First-principles data

Compound & Space group & System & Functional & Remark & ²⁹Si principal hyperfine coupling constant (smallest in magnitude) [MHz] & ²⁹Si principal hyperfine coupling constant (intermediate in magnitude) [MHz] & ²⁹Si A-tensor eigenvalue of greatest magnitude [MHz] \\
\hline
4H-SiC & P63mc & B on Si's site next to S on C's site, 4H polytype, charge 0, spin 1/2, on the hexagonal site of C and the hexagonal site of Si, about Cs symmetry, nucleus: Si with 4 C at 1.88 to 1.89 Å, 3.1 Å from the atom with the most spin, mean of 2 alike & HSE06 & the cell is far too small for this state; sensitive to the k-mesh; rough, as it's sensitive to the k-mesh; the isotropic part lacks core polarization & -23.9 & -24.1 & -28.3 \\
diamond cubic Si & Fd-3m & Zn on Si's site next to interstitial Ni, charge 0, spin 1, about C3v symmetry, nucleus: Si with 4 Si at 2.36 to 2.37 Å, 2.97 Å from the atom with the most spin, mean of 3 alike & HSE06 & the ground state is unsure; the isotropic part lacks core polarization & -8.96 & -9.97 & -12.5 \\